DFT results

According to PET-OMat-S (machine-learned potential), CdBe$_{4}$SSe$_{4}$ (Imm2) has a lowest zone-centre optic mode frequency (negative when imaginary) of 53.96 cm^-1.
According to PBEsol, germanium(IV) nitride (I$\bar{4}$3d) has a lowest zone-centre optic mode frequency (negative when imaginary) of 141.8 cm^-1.
At the vdW-DF-C09 level, magnesium tin nitride (P3m1) (at the lattice parameters of MgGeN$_{2}$) shows a lowest zone-centre optic mode frequency (negative when imaginary) of 82.30 cm^-1.
According to MACE-MPA-0 (machine-learned potential), CoAl$_{2}$B$_{6}$ (R$\bar{3}$m) (remark: not the ground state) has a lowest zone-centre optic mode frequency (negative when imaginary) of -76.65 cm^-1.
According to PBE, nickeline (nickel monoarsenide) has a lowest zone-centre optic mode frequency (negative when imaginary) of 106.7 cm^-1.
At the LDA level, HfSSe (P3m1) (+1% biaxial strain in the (0001) plane) shows a lowest zone-centre optic mode frequency (negative when imaginary) of 110.2 cm^-1.
According to PBE+D3, a sheet of BiSbTe3 (+3% biaxial strain in its plane) has a lowest zone-centre optic mode frequency (negative when imaginary) of 42.68 cm^-1.
At the optB88-vdW level, 3R-copper indium oxide shows a lowest zone-centre optic mode frequency (negative when imaginary) of 120.1 cm^-1.